Calculated properties

Compound; Space group; System; Method; Remark; Result
ScLaS3; Pnma; -; r2SCAN meta-GGA; -; "electronic permittivity 7.15; lowest optical vibration at Γ 55 cm⁻¹; highest vibration at Γ, with the longitudinal shift 388 cm⁻¹; mean frequency of the polar vibrations 161 cm⁻¹"
In2MgSr(001); Pnma; -; r2SCAN+rVV10; -; surface energy 0.81 J/m²
Co2CaF6; P-31m; temperature: 300; Boltzmann equation in PET-OMat, on a structure that the potential relaxed and DFT didn't; without scattering by spins; "lattice thermal conductivity along b at 300 K by the Boltzmann equation in a learned potential 5.97 W/(m K); lattice thermal conductivity along c at 300 K by the Boltzmann equation in a learned potential 4.11 W/(m K)"
Hf2ScN3; P-3m1; -; r2SCAN+rVV10; -; net moment 0.00 μB per atom
Al5Sc3O12; Ia-3d; -; r2SCANh; -; energy of formation -3.52 eV per atom
Ti2AlO5; Cmcm; -; r2SCAN meta-GGA; -; "largest atomic moment 0.34 μB; magnetisation 0.13 T; size of the spin polarisation at Fermi level 100 %; lead of parallel spins over the best other order 5 meV per magnetic atom"
LaC; I4/mmm; -; r2SCAN meta-GGA; -; energy of formation 0.24 eV per atom
Ho3SiS2; Immm; -; r2SCAN meta-GGA; -; "shear modulus 61 GPa; Young's modulus 149 GPa"
Heusler AlMnPd2; Fm-3m; -; r2SCAN, for the best-conducting or the mean polarisation; above a zero of ε1 at 3.20 eV that is too damped to count; energy of the lowest plasmon for the best-conducting or the mean polarisation 15.34 eV
rock-salt LaO; -; -; isotropic Eliashberg theory in r2SCAN; -; superconducting temperature by isotropic Eliashberg theory 12.5 K
Sr5Si2N6; C2/c; -; Boltzmann equation in r2SCAN; -; "share of the lattice thermal conductivity that is tunnelling between modes at 300 K by the Boltzmann equation in r2SCAN 20.01 %; ratio of the best direction's lattice thermal conductivity to the worst's at 300 K by the Boltzmann equation in r2SCAN 1.30; lattice thermal conductivity in its worst direction at 300 K by the Boltzmann equation in r2SCAN 1.49 W/(m K); mean width of the phonons, as a share of their frequency, in r2SCAN at 300 K 2.4 %; mean lattice thermal conductivity at 300 K by the Boltzmann equation in r2SCAN 1.67 W/(m K)"
Hf2TiO6; C2/c; -; r2SCAN meta-GGA; -; bulk modulus 111 GPa